{"compound": "Nb_3/CH₃–Si(111) (one CH₃ on each top-layer Si atom)", "system": "most stable structure that is 3D or stands on the surface", "method": "r²SCAN+rVV10", "smallest Nb-Nb separation within the cluster [Å]": 2.17, "shortest interatomic distance to H in the surface [Å]": 2.19, "q_B(cluster) [e]": 0.38, "cluster net spin magnetic moment from Hirshfeld analysis [Bohr magnetons]": 0.6, "cluster–substrate binding energy excluding the relaxation of the detached cluster (positive = bound) [eV]": 0.88}
{"compound": "a 5-atom Nb cluster on bare TiN(111), ending in Ti", "system": "lowest flat-lying form", "method": "PBEsol", "remark": "includes a change of the slab's own moment; the slab's magnetism may be an artefact", "smallest Nb-Nb separation within the cluster [Å]": 2.43, "shortest interatomic distance to Ti in the surface [Å]": 2.61, "q_B(cluster) [e]": -1.86, "cluster net spin magnetic moment from Hirshfeld analysis [Bohr magnetons]": 0.0, "cluster–substrate binding energy excluding the relaxation of the detached cluster (positive = bound) [eV]": 15.98}
{"compound": "6-atom Nb nanocluster on a single-layer 1T-PtSe₂ nanosheet", "system": "most favorable lying-down configuration", "method": "r²SCAN+rVV10", "remark": "the flat form isn't level", "smallest Nb-Nb separation within the cluster [Å]": 2.41, "shortest interatomic distance to Se in the surface [Å]": 2.43, "q_B(cluster) [e]": 2.95, "cluster net spin magnetic moment from Hirshfeld analysis [Bohr magnetons]": 0.8, "cluster–substrate binding energy excluding the relaxation of the detached cluster (positive = bound) [eV]": 9.33}